ωB97X-D3(BJ) predicts that gaseous CoCl(NH2)⁺ (quintet, cation of: amidochlorocobalt) (remark: a ground state's spin is unsure) has a ZPE correction of 0.678 eV, a lowest harmonic frequency of 42 cm-1 and an ω_max (harmonic) of 3544 cm-1.
rev-vdW-DF2 gives the reaction Cu(P(CH3)3)(acac)* + H* → Cu(P(CH3)3)* + Hacac* on Cu(111) (Hacac: acetylacetone (enol), acac: acetylacetonate) (remark: this method missed its lab check; the path may rise further; only an estimate, as no saddle converged) an activation energy relative to the separately adsorbed reactants of 0.90 eV.